Calculated properties

Formula; Case; Functional; Remark; Result
Si(111), with one OH on each top Si atom; reaction O-H* + InMe3 → O-InMe2* + CH4 (first ligand exchange), 1.15 nm² supercell; HSE06-D3(BJ)//r2SCAN+rVV10; r2SCAN+rVV10 missed its lab check on barriers; "activation energy from the adsorbed state 0.67 eV; transition-state energy relative to the separated reactants -0.18 eV; Ea,rev (from adsorbed products) 1.55 eV; overall activation energy (maximum energy increase from any state to any later state, including desorption) 0.67 eV"
Si0.5Ge0.5(100)-(2×1), with one H on each dimer atom; etch step (*Si)2(*SiH)GeF + HF(g) → (*Si)2GeF2 + *SiH2 (HF breaking the Ge-Si dimer bond), at a site where one Ge atom starts bonded to F at 1.76, Si at 2.40, Si at 2.41, Si at 2.45 Å, 1.22 nm² cell; rev-vdW-DF2//r2SCAN+rVV10; "r2SCAN+rVV10 missed its lab check on barriers; one random arrangement of the alloy"; activation energy from the adsorbed state 1.53 eV
hydroxylated α-cristobalite SiO2(101) with 4.9 single silanols per nm²; "reaction O-AlMeCl* + O3 → O-AlCl(CH2-OOOH)* (oxidant's insertion; following O-H* + AlMe2Cl → O-AlMeCl* + CH4; the grafted Al is bonded to one O and one OH of the surface), 1.63 nm² surface cell"; rev-vdW-DF2//r2SCAN+rVV10; "not checked against measurements; one determinant describes ozone poorly; the saddle may be that of another motion"; "activation energy from the adsorbed state 0.72 eV; transition-state energy relative to the separated reactants 0.38 eV; reverse barrier height Eb,rev 2.29 eV; overall energy barrier (largest rise from any state to a later one) 0.72 eV"
otherwise bare GaAs (110) face strained +3.0% parallel to the surface; reaction CH3* + H* → CH4(g) (recombinative desorption) at two bonded surface atoms (Ga-CH3 and As-H), 1.44 nm² surface cell; ωB97M-V//r2SCAN+rVV10; "r2SCAN+rVV10 missed its lab check on barriers; a higher saddle may lie on the way"; "energy barrier 1.86 eV; activation energy of the reverse reaction starting from the adsorbed products 2.10 eV"
adsorbate-free monoclinic HfO2(-111); reaction Ti(OiPr)4 → Ti(OiPr)3* + OiPr* (dissociative adsorption), 1.31 nm² surface cell; r2SCAN+rVV10; "this method missed its lab check on barriers; no saddle was found; the barrier from the intact adsorbed state is unknown"; Ea from the start of the path 0.00 eV
fluorinated wurtzite ZnO(10-10) with 11.9 F/nm²; ligand transfer F* + CH3OH → OCH3* + HF, which hands OCH3 to a top Zn atom (originally bonded to 4 F and 1 O), 1.34 nm² surface cell; ωB97M-V//r2SCAN+rVV10; "r2SCAN+rVV10 missed its lab check on barriers; a higher saddle may lie on the way; the surface is metastable, as it has a lower form"; "activation energy from the adsorbed state 0.63 eV; transition-state energy relative to the separated reactants -0.33 eV; Ea,rev (from the adsorbed products) 0.07 eV; overall energy barrier, desorption included (largest energy rise from any state to any later state) 0.88 eV"
Ge(001)-(2×1):H surface, apart from the reacting sites; reaction Si2Cl6(g) → Si2Cl5* + Cl* (dissociative adsorption) at the two atoms of one dimer (bare Ge and bare Ge), 2.56 nm² surface cell; r2SCAN+rVV10; "this method missed its lab check on barriers; a barrierless path may exist"; "activation energy from the adsorbed state 0.42 eV; transition-state energy relative to the separated reactants -0.10 eV; reverse barrier height Eb,rev 1.82 eV; overall energy barrier (largest rise from any state to a later one) 0.42 eV"
GaN(10-10) with every surface Ga capped by one NH2 and every surface N by one H; "reaction N-Ga(NMe2)2* + NH3 → N-Ga(NH2)(NMe2)* + HNMe2 (co-reactant's ligand exchange; following N-H* + Ga(NMe2)3 → N-Ga(NMe2)2* + HNMe2; the grafted Ga is bonded to one NH and one NH2 of the surface), 0.99 nm² supercell"; RPBE//r2SCAN+rVV10; "r2SCAN+rVV10 missed its lab check on barriers; a higher saddle may lie on the way"; "Ea (largest rise from a local minimum to a saddle point) 0.63 eV; transition-state energy relative to the separated reactants 0.45 eV; reverse activation barrier, highest minimum-to-saddle-point rise 0.37 eV"
pristine Ta(110) surface; reaction NH3 → NH2* + H* (dissociative adsorption), 1.23 nm² surface cell; r2SCAN+rVV10; this method missed its lab check on barriers; "activation energy from the adsorbed state 0.61 eV; transition-state energy relative to the separated reactants -0.63 eV; reverse barrier height Eb,rev 2.15 eV"
HfF4(100); ligand transfer F* + SiCl3(CH3) → Cl* + SiFCl2(CH3), which hands Cl to a top Hf atom (originally bonded to 6 F), 1.52 nm² cell; rev-vdW-DF2//r2SCAN+rVV10; r2SCAN+rVV10 missed its lab check on barriers; "activation energy from the adsorbed state 0.80 eV; transition-state energy relative to the separated reactants 0.26 eV; Ea,rev (from the adsorbed products) 0.78 eV"
a-Ta2O5 (4.7 OH/nm²); "reaction O-H* + O-Hf(C5H5)(NMe2)2* → (O)2Hf(C5H5)(NMe2)* + HNMe2 (later ligand exchange; following O-H* + HfCp(NMe2)3 → O-Hf(C5H5)(NMe2)2* + HNMe2; the grafted Hf is bonded to one O of the surface), 1.27 nm² supercell"; HSE06-D3(BJ)//r2SCAN+rVV10; "r2SCAN+rVV10 missed its lab check on barriers; a lower path may exist; one patch of a glass that a learned potential made; the starting surface has a lower form"; "energy barrier 0.10 eV; Ea,rev (from adsorbed products) 0.80 eV; overall activation energy (maximum energy increase from any state to any later state, including desorption) 1.04 eV"
hydroxylated anatase-phase TiO2 (001), terminal OH site density 4.7 per nm²; reaction O-H* + Ta(NMe2)5 → O-Ta(NMe2)4* + HNMe2 (first ligand exchange), 1.28 nm² surface cell; r2SCAN+rVV10; "this method missed its lab check on barriers; no saddle was found; the barrier from the intact adsorbed state is unknown"; "Ea from the start of the path 0.00 eV; overall activation energy, largest rise from any state to a later one, with desorption included 0.83 eV"
a-Si3N4 with 4.3 NH2/nm² and 4.3 NH/nm²; etch step (*N)2(*NH)Si(NH2) + HF(g) + NH3(g) → (*N)2(*NH)SiF + NH3(g) + NH3(g) (HF replacing NH2, with NH3 as the proton's relay), reacting Si initially has N nearest neighbors at 1.71, 1.71, 1.81 and 1.85 Å and loses its bond to the one at 1.71 Å, 1.16 nm² cell; rev-vdW-DF2//r2SCAN+rVV10; "r2SCAN+rVV10 missed its lab check on barriers; a proton is already shared or passed in the adsorbed state; its edge-sharing tetrahedra may be unusually reactive; one patch of a glass that a learned potential made; one site of one small amorphous model; the surface is metastable, as it has a lower form"; activation energy from the adsorbed state 1.08 eV
hydroxylated monoclinic ZrO2(-111) surface bearing 4.5 bridging OH per nm²; "reaction O-Zr(OtBu)3* + H2O → O-Zr(OH)(OtBu)2* + tBuOH (co-reactant's ligand exchange; following O-H* + Zr(OtBu)4 → O-Zr(OtBu)3* + tBuOH; the grafted Zr is bonded to two O of the surface), 1.33 nm² supercell"; rev-vdW-DF2//r2SCAN+rVV10; "r2SCAN+rVV10 missed its lab check on barriers; a higher saddle may lie on the way; the barrier may be largely the molecule's release from another site"; "activation energy from the adsorbed state 0.99 eV; transition-state energy relative to the separated reactants -0.13 eV; Ea,rev (from adsorbed products) 0.48 eV; overall activation energy (maximum energy increase from any state to any later state, including desorption) 0.99 eV"
otherwise bare GaSb(110); "reaction SH* → S* + H* (decomposition of an adsorbed fragment; the group's H moves to a surface Sb atom that is three or more bonds from its site, and its S atom bonds to a surface Sb atom that is bonded to its site) at two bonded surface atoms (Ga-SH and Sb-H), 1.58 nm² surface cell"; r2SCAN+rVV10; this method missed its lab check on barriers; "energy barrier 1.86 eV; reverse barrier height Eb,rev 0.12 eV"
otherwise H-covered InN(0001); reaction CH3* + H* → CH4(g) (recombinative desorption) at two neighbouring top atoms (In-CH3 and In-H), H on three top atoms in four, 1.30 nm² cell; rev-vdW-DF2//r2SCAN+rVV10; r2SCAN+rVV10 missed its lab check on barriers; energy barrier 1.64 eV